First-principles data

When the recoil ejection of MoCl from the surface of initially clean Mo(100) with 7.6 Cl atoms added per nm² (outward normal recoil on the MoCl moiety as a whole, bridging ligands shared with neighbours included, surface coordination 9 Mo-Mo/1 Mo-Cl/1 Cl-Mo, Mo 2.03 Å down from the highest atom, 0.79 nm² surface cell, 0 K) is calculated with r2SCAN molecular dynamics (remark: not checked against measurements), the estimated outward kinetic energy of the ejected MoCl after a recoil of 11 eV is 2.77 eV.